Computed values

r2SCAN+rVV10 predicts that Ni₂GaAlS₅ in Cm has a largest atomic moment of 1.39 μB and a magnetisation of 0.00 T.

r2SCAN+U predicts that ZnMn3O4 in I-42m has a largest atomic moment of 3.99 μB, a magnetisation of 0.00 T and a lead of parallel spins over the best other order of -129 meV per magnetic atom.

Experimentally, Fe2O3 (R-3c) has an ordered moment of 4.9 μB (hematite, for Fe, bulk) and a saturation magnetisation of 0.00276 T (hematite (α), weak moment from spin canting). r2SCANh predicts that alpha-ferric oxide has a largest atomic moment of 3.86 μB, a magnetisation of 0.00 T and a lead of parallel spins over the best other order of -284 meV per magnetic atom.

r2SCAN+U gives IrV2O5 in Pm (remark: the magnetic order is undecided) a largest atomic moment of 0.87 μB, a magnetisation of 0.29 T, a size of the spin polarisation at Fermi level of 3 % and a lead of parallel spins over the best other order of 0.0 meV per magnetic atom.